First-principles data

According to DFT-r2SCAN, a Fe interstitial in corundum (Al₂O₃) (lowest formation energy configuration for each q) (remark: not checked against measurements) has a relaxation volume at charge +1, Fermi level at the top of the valence band of 12.0 Å³ and a charge-state +1 relaxation volume, Fermi level pinned to the conduction band edge of 19.9 Å³.
At the DD-r²SCAN level, a complex of a N-for-O substitution and an Y-for-Hf substitution in o-HfO₂ (space group Pca2₁) (lowest formation energy configuration for each q) (remark: not checked against measurements) shows a relaxation volume at charge +1, Fermi level at the top of the valence band of 11.5 Å³ and a charge-state +1 relaxation volume, Fermi level pinned to the conduction band edge of 13.3 Å³.